Computed values

With RPBE//rev-vdW-DF2, we obtain for the surface step Ru(CH3C(CH)C(CH2)CH3)(CO)3* → Ru(CO)3* + CH3C(CH)C(CH2)CH3* on the Ru(0001) surface (remark: this method puts whole depositions too far uphill) a reaction energy (each species adsorbed separately) of -0.53 eV.

Calculations on the bond-breaking step NH3* → NH2* + H* on fluorine-precovered molybdenum (110), 7.1 F nm⁻² (A = 1.12 nm²) with optB88-vdW//rev-vdW-DF2 (remark: not checked against measurements) yield a reaction energy (each species adsorbed separately) of -0.29 eV.